Calculated properties

Q: What does r2SCAN meta-GGA give for monoclinic SrMo$_{2}$O$_{4}$ (P2$_{1}$/m)?
A: The computed band gap is 1.02 eV.

In the lab, BP (F-43m) shows a band gap of 2.0 eV (298 K).
Q: What does HSE06 hybrid DFT give for zinc-blende boron phosphide?
A: The computed band gap is 1.96 eV.

Task: estimate the r2SCAN meta-GGA result for rhombohedral Ba$_{2}$Mg(NH$_{2}$)$_{6}$ (R$\bar{3}$).
Answer: computed band gap 3.25 eV

Task: estimate the HSE06 hybrid DFT result for orthorhombic CuSi$_{2}$N$_{3}$ (Cmc2$_{1}$).
Answer: computed band gap 3.46 eV